* Y11Zn4Al9 [Cmmm]: r2SCAN meta-GGA mean Bader charge on yttrium atoms 1.40 e, mean Bader charge on zinc atoms -1.42 e, mean Bader charge on aluminum atoms -1.08 e
* trigonal ThPaNi2As2 [P-3m1]: r2SCAN meta-GGA mean Bader charge on thorium atoms 1.73 e, mean Bader charge on protactinium atoms 1.64 e, mean Bader charge on nickel atoms -0.57 e, mean Bader charge on arsenic atoms -1.12 e